First-principles data

## Y2InSn3 [#65]
DFT-r2SCAN results
net magnetization: 0.00 μB/atom

## PrSn2 [Cmmm]
DFT-r2SCAN results
compression modulus: 55 GPa

## Sr3Mg2O5(1 0 3) surface [#71]
DFT-r2SCAN results
remark: may be polar
surface energy σ: 1.03 J/m²

## Rb2IrF6 [#164]
DFT-r2SCAN results
max. atomic moment: 0.52 Bohr magnetons
Js: 0.00 T
energy of the lowest non-ferromagnetic order relative to the ferromagnetic state: -1 meV per magnetic atom